adsorbed NH3 on β-Si3N4(0001) with surface densities of 6.0 nm⁻² OH and 6.0 nm⁻² NH, coverage 0.67 per nm², intact | RPA+rSE@PBEsol//r2SCAN+rVV10 (remark: not checked against measurements; the surface is metastable, as it has a lower form) | adsorption energy (negative if bound): -0.61 eV
zincblende ZnO with 8.33% Sr cation substitution, stress-free, one quasi-random Zn44Sr4O48 cell | r2SCAN meta-GGA (remark: not checked against measurements) | energy relative to the wurtzite phase: 21.4 meV per formula unit